Computed values

When Ba3O2Te (P-3m1) is calculated with DFT-r2SCAN, the hole conductivity effective mass (directional harmonic mean) is 0.575 mₑ.

When SnCdGeO4 (Pmc21) is calculated with PBEsol+U, the hole conductivity effective mass (directional harmonic mean) is 0.804 mₑ.

When MnMg4Se2Te3 (Imm2) is calculated with DFT-HSE06 (remark: not the ground state; doubtful), the hole conductivity effective mass (directional harmonic mean) is 0.529 mₑ.

When AlGaN2 (P3m1) (at 3 GPa) is calculated with GLLB-SC, the hole conductivity effective mass (directional harmonic mean) is 0.959 mₑ.

We ran DFT-r2SCAN on C2S (Ca2SiO4) (P21/m) (remark: doubtful) and found that its hole conductivity effective mass (directional harmonic mean) is 2.933 mₑ.

When TaLi3Te4 (P-43m) is calculated with PBEsol+SOC (remark: doubtful), the hole conductivity effective mass (directional harmonic mean) is 1.195 mₑ.

When FrNa4Br5 (Immm) is calculated with DFT-PBEsol (remark: doubtful), the hole conductivity effective mass (directional harmonic mean) is 0.785 mₑ.

When CaCs2Br2I2 (I4/mmm) is calculated with DFT-r2SCAN (remark: doubtful), the hole conductivity effective mass (directional harmonic mean) is 1.852 mₑ.